Simulation summary

We ran HSE06 on interstitial O near the interface of amorphous HfO2 on amorphous SiO2 (1.0 Å into the amorphous HfO2 from interface 2, bonded to 2 Hf + 1 O at charge +2, bonded to 2 Hf + 1 Si at charge -2) (remark: one site in one model) and found that its total spin magnetization in charge state +2 is 0.00 Bohr magnetons, its shortest bond length of the O atom, to O, charge state +2 is 1.451 Å and its IAO partial charge on O (charge state +2) is -0.41 e.

We ran HSE06 on the Au_Si–Fᵢ pair in diamond cubic Si (Fd3̄m, no. 227) (ground-state structure at each charge state q) (remark: the spin is unsure) and found that its charge-state transition level (0/-1) referenced to the VBM is 0.89 eV, its pressure coefficient of the (0/-1) transition level relative to the valence band maximum is -3 meV/GPa and its pressure coefficient of the (0/-1) transition level relative to the conduction band, as depth below the CBM is -15 meV/GPa.

When B on Mg's site in MgO (Fm-3m) (charge +1, C3v symmetry, local vibrational mode: the 3rd highest of 3) is calculated with r2SCAN (remark: its lab check passed, but had no case like this), the Δω_harm (¹¹B→¹⁰B at defect B) is 20.5 cm-1.

We ran B3LYP-D4/C-PCM on the first transition state in the aqueous cleavage of the Si-O bond of SiF3-OHf(OH)3 (a cluster model of a silicate of Hf) by HF2⁻ (3 further explicit waters, etchant at 1 mol/L, associative path; at this point: Si-F forms) and found that its Si-O bond distance (bond to the leaving group) is 1.575 Å, its imaginary frequency magnitude is 87 cm-1, its forming Si–F bond distance is 2.420 Å and its entering group–reaction centre–leaving group angle is 83 °.

When a C atom (in C2H7GaNO; bonded to 3 H and N; one of 2 alike) of the adsorbed product of the step O-Ga(NMe2)2* + H2O → O-Ga(NMe2)(OH)* + HNMe2 (earlier: Ga(NMe2)3 monomer binds at O-H and loses NMe2 as HNMe2) on hydroxylated (0001) slab of wurtzite ZnO (bridging OH: 5.6 nm⁻²) (θ = 0.92 nm⁻²) is calculated with PBEsol ΔSCF on r²SCAN+rVV10 geometries (remark: its lab check passed, but had no case like this; the slab has an unscreened polarization field; the slab's own field lowers the top's lines by roughly 0.2 eV against the substrate's; the product may have lower forms), the C 1s core ionization energy (relative to the vacuum level of the surface with no adsorbate, calibrated using one experimental peak) is 288.77 eV.

When a Sn_Si center in ZrSiO₄ (I4₁/amd, no. 141) (at the chemical-potential limit giving the lowest formation energy, Δμ(Sn) = -3.41 eV, Δμ(Si) = -7.11 eV (elemental references)) is calculated with r²SCAN with HSE06 band edges (remark: not converged with the cell's size; an unsure finite-size correction; not checked against measurements), the formation energy at the VBM for charge state +3 is 0.67 eV.

We ran r²SCAN+rVV10 on hexafluoroacetylacetone (enol) adsorbed on α-cristobalite SiO2(101) with 4.9 F per nm² (molecular adsorption, coverage 0.61 nm⁻²) and found that its total Bader charge summed over the adsorbate atoms, net of nuclear charge is 0.00 e and its adsorption-induced vacuum level shift is -0.26 eV.

We ran harmonic transition-state theory on optB88-vdW//rev-vdW-DF2 on NiHCl_ads → NiCl_ads + H_ads on aluminum-terminated Ni₂Al₃(101̄1) (remark: the same calculation in rev-vdW-DF2 missed its lab check on barriers) and found that its log10 of the forward rate coefficient in s⁻¹ at 200 °C is 9.8, its log10 of the forward rate coefficient in s⁻¹ at 300 °C is 10.4, its log10 of the forward rate coefficient in s⁻¹ at 400 °C is 10.9 and its log10 of the reverse rate constant in s⁻¹ at 300 °C, per site at unit coverages is 9.3.

When the Sn_Ge–Fᵢ pair in diamond-cubic Ge (measured lattice, +1 charge state, C1 (approximately Cs) symmetry) is calculated with PBEsol, the length of the F–Ge bond at the defect center in a supercell of 64 lattice sites with single-k-point sampling is 1.908 Å.

We ran TASK on a Ge vacancy near the interface of pseudomorphic Si on Si0.75Ge0.25(001) (7.5 Å into the Si0.75Ge0.25 from interface 1, at a site bonded to 2 Ge + 2 Si) (remark: one site in one model; includes a wider rearrangement of the stack; the same calculation in HSE06 missed its lab check) and found that its U_eff (q = +1) is 0.18 eV and its U_eff (q = 0) is 0.43 eV.

When vacancy-compensated Er-doped Hf₀.₅Zr₀.₅O₂ (monoclinic, P21/c) with 6.25% Er on cation sites and 1.56% vacancies on O sites (epitaxially strained to the (001) plane of the polar phase at -2% biaxial strain, in its own lowest-energy orientation, single Hf₁₅Zr₁₅Er₂O₆₃ SQS) is calculated with r²SCAN+rVV10 (remark: not checked against measurements), the relative energy with respect to the ferroelectric Pca2_1 film is -14.5 meV per formula unit.

When a Sn_Se center in MgZn₃Se₄ (P4̄3m, no. 215) (ordered phase of the alloy) is calculated with r2SCAN (remark: the spin is unsure; this charge state isn't settled), the m_loc(Sn), q = +3, PAW-sphere projection is 0.28 Bohr magnetons, the m_loc(Sn), q = +1, PAW-sphere projection is 0.27 Bohr magnetons and the m_loc(Sn), q = -1, PAW-sphere projection is 0.29 Bohr magnetons.

When the aqueous equilibrium [Ru(C2H8N2)(H2O)4]²⁺ + C2H8N2 ⇌ [Ru(C2H8N2)2(H2O)2]²⁺ + 2 H2O (ligand, in any protonation state: ethylenediamine) is calculated with PBE0-D3(BJ)/SMD//B3LYP-D4 with no outer waters (remark: the same calculation in ωB97M-V/SMD missed its lab check; the method's mean absolute error on like measurements is 10.0 log units), the common logarithm of the equilibrium binding constant at 25 °C is 21.7.

When gaseous MgPhCl (name: chloro(phenyl)magnesium) is calculated with r²SCAN-D4//ωB97X-D3(BJ) (remark: not checked against measurements), the vertical ionisation energy (VIE) is 8.93 eV, the IE_ad (rearranged cation structure) is 8.02 eV, the vertical EA is 0.23 eV, the adiabatic electron affinity EA_ad is 0.93 eV and the E(neutral) − E(anion) at the anion's equilibrium geometry is 1.56 eV.

We ran r2SCAN on an O atom (bonded to 4 Zn; to 5 Zn without the defect; 3.67 Å from the defect) at interstitial H (charge +1; as a hydroxyl; nearest metals Zn at 2.5 Å, Zn at 2.5 Å, Zn at 2.5 Å, Zn at 2.8 Å and Zn at 2.8 Å) in gallium zinc oxide (amorphous, 1 Ga per 2 Zn) (remark: such values missed their lab check; a learned potential made the glass) and found that its ¹⁷O quadrupole coupling constant (C_Q) is 2.72 MHz and its asymmetry η_Q of the quadrupole coupling tensor is 0.38.

When a surface Ir atom (bonded to 9 Ir, and to C of the adsorbate; 0.2 Å above the adsorbate-free surface's top heavy atom) beside the adsorbed product of the step W(CO)6 → W(CO)5* + CO* on clean Ir(111) surface (θ = 0.98 nm⁻²) is calculated with r²SCAN ΔSCF on r²SCAN+rVV10 geometries (remark: its lab check passed, but had no case like this; the product may have lower forms), the Ir 4f7/2 binding energy (referenced to the Fermi level, calibrated to one measured line) is 61.05 eV, the ΔBE(Ir 4f7/2) vs. the substrate peak is 0.24 eV, the initial-state term of ΔE_B(Ir 4f7/2) relative to the substrate line is -0.10 eV and the final-state component of the Ir 4f7/2 CLS (referenced to the substrate line) is 0.34 eV.

We ran r2SCAN on NbN (Fm3̄m, no. 225) (under [221] uniaxial tensile stress) (remark: in r2SCAN the structure is unstable, or nearly so, even before it's strained) and found that its strain energy at 8.8% tensile strain is 47.1 meV/atom and its strain energy at 10% tensile strain is 55.9 meV/atom.

We ran rev-vdW-DF2 on bond cleavage in CH₃CH₂I* yielding C₂H₅* and I* on the (110) facet of Mo after preadsorption of 2.3 C5H4Et per nm² (slab cell with a surface area of 1.75 nm²) (remark: the barrier may be too high, as the path starts above the reactants' lowest state; the barrier may be too low, as DFT didn't follow the whole path) and found that its length of the breaking C-I bond in the transition state is 2.73 Å, its absolute value of the transition-state imaginary frequency, frozen slab is 145 cm-1, its total net Bader charge of the adsorbed species in the TS geometry is -0.40 e and its ZPVE correction to the forward barrier height is -0.06 eV.

When the surface step Co(CH₂CHCH₂)(CO)₃(ads) → Co(CH₂CHCH₂)(CO)₂(ads) + CO(ads) on Co/Si-terminated CoSi(100) with a preadsorbed CH₃ coverage of 5.1 nm⁻² (slab cell with a surface area of 1.56 nm²) is calculated with rev-vdW-DF2 (remark: this method missed its lab check on clean surfaces' barriers; the clean surface's value is doubtful), the change in transition-state energy from the clean surface, with both energies relative to the gas is 0.91 eV.

We ran PBE0-D3(BJ) on r²SCAN+rVV10 geometries on the reaction Ge-Ge + CH3OH → Ge-OCH3 + H-Ge of one molecule with one Ge-Ge bond in amorphous GeSe (at one 2.55 Å bond picked for a low transition state, with the attacked Ge bonded to 1 Se and 3 Ge, and the leaving Ge to 3 Se and 1 Ge at angles of 110°, 110° and 127° to the bond) (remark: the same calculation in r2SCAN+rVV10 missed its lab check on reaction energies; a learned potential made the glass; other bonds change too) and found that its reaction energy relative to the gas-phase molecule and the pristine glass (negative = exothermic) is 0.87 eV.

We ran harmonic transition-state theory on rev-vdW-DF2 on the reaction SiH2Cl2* → SiH2Cl* + Cl* on Ni/Si-terminated NiSi(111) precovered with 1.9 (EtCp) per nm² (1.54 nm² cell) (remark: this method missed its lab check on clean surfaces' barriers; any barrier to entering the layer is left out; only an estimate, as no saddle converged) and found that its decadic logarithm of the reactive sticking coefficient at 300 °C in the absence of blocking by the layer is -0.5.

When an O atom (bonded to 1 Ga and 2 Zn; 1.90 Å from the defect) at interstitial H (charge +1; as a hydroxyl; nearest metals Zn at 2.4 Å, Zn at 2.5 Å, Zn at 2.6 Å, Zn at 2.6 Å and Ga at 2.8 Å) in amorphous Ga-Zn oxide (Ga:Zn = 1:5) is calculated with LAK on r²SCAN geometries (remark: such values missed their lab check; a learned potential made the glass), the ¹⁷O quadrupole coupling constant (C_Q) is 4.85 MHz.

When diffusion of the interstitial C along the coincidence interface of tetragonal WSi2(110) with Si-terminated 3C-SiC(111) (4:9 coincidence cell, rotation angle 0.2°, SiC strained by -1.7% and -2.5%) is calculated with r2SCAN (remark: this method missed its lab check; an idealized interface), the energy of the defect at the boundary minus that of the same defect in bulk WSi₂ is -4.63 eV.

We ran PBE0-D3(BJ)//ωB97X-D3(BJ) on the gas-phase oxidative addition TaHCp2 + GeH4 → TaH2(GeH3)Cp2 (remark: the same calculation in ωB97M-V missed its lab check on transition metals' reaction enthalpies; strong spin-orbit coupling is left out) and found that its molar reaction enthalpy Δ_rH at T = 298 K is -163.0 kJ/mol.